{"formula": "orthorhombic Zr2TiGeO8", "sg": "#35", "case": "neutral V_Zr defect (site 2 of 2), supercell size: 24 atoms", "xc": "PBEsol", "remark": "doubtful", "theoretical maximum gap around the Fermi energy [eV]": 2.038}
{"formula": "orthorhombic Ta2NbAsP2", "sg": "#38", "case": "(0 1 0) facet, 19.9-Å-thick slab", "xc": "PBEsol", "density of electronic states g(E) within roughly 0.2 eV on either side of the Fermi level [states/eV per atom]": 0.316}
{"formula": "triclinic Mg11AuZn2Ga2", "sg": "#1", "case": "distant dopant pair", "xc": "PBEsol", "density of electronic states g(E) within roughly 0.4 eV on either side of the Fermi level [states/eV per atom]": 0.375}
{"formula": "triclinic Pt6Ag3AuCu4", "sg": "#1", "xc": "PBEsol", "volume per atom [Å³/atom]": 14.5}
{"formula": "Mg3Zr", "sg": "P63/mmc", "xc": "LDA", "density of electronic states g(E) within roughly 0.4 eV on either side of the Fermi level [states/eV per atom]": 0.690}
{"formula": "Sr3MgIn", "sg": "C2/c", "case": "Sn substituting for In, 1 in 6", "xc": "PBEsol", "density of electronic states g(E) within roughly 0.4 eV on either side of the Fermi level [states/eV per atom]": 0.712}
{"formula": "tetragonal ordered AlP0.2Sb0.8", "sg": "#82", "case": "(1 0 0) facet, 4.7-Å-thick slab", "xc": "r2SCAN", "theoretical energy band gap [eV]": 0.00}
{"formula": "hexagonal Sc4CuC2Sb", "sg": "#187", "case": "Pb_Sb defect, 1 out of 4", "xc": "mBEEF", "remark": "doubtful: it includes the strain energy of another functional's geometry", "ΔE_sub [eV]": 0.44}